Simulation summary

Formula & Space group & System & Method & Remark & E$_{f}$ [eV] \\
\hline
RuRhPt$_{2}$Al$_{4}$ & P4mm, #99 & neutral Pt monovacancy (next to 8 Al, 5 Pt and 1 Ru), 32-atom host supercell, chemical potentials taken from the elemental phases & SCAN & doubtful: it includes the strain energy of another functional's geometry & 2.22 \\
Al6AsSb5 & Cm & neutral Sb vacancy (site 3 of 5), 48-atom cell, from the pure elements & hybrid DFT (HSE06) & doubtful: it includes the strain energy of another functional's geometry & 4.09 \\
Ag2InGaTe4 & I-42m & neutral Ag-on-Ga antisite, 32-atom cell, from the pure elements & hybrid DFT (HSE06) & doubtful: it includes the strain energy of another functional's geometry & 1.96 \\
Na2GeHfSe4 & P2/m & neutral Hf-on-Na antisite (site 1 of 2), 32-atom cell, from the pure elements & DFT (PBEsol) & - & 1.25 \\